1. scandium ruthenium silicide ScRu2Si2 (space group I4/mmm), (001) facet: r²SCAN adsorption energy of whole H2 in r2SCAN -0.20 eV
2. calcium hafnium oxide Ca2HfO4 (space group Pbam), (111) facet: r²SCAN adsorption energy of whole H2 in r2SCAN -0.15 eV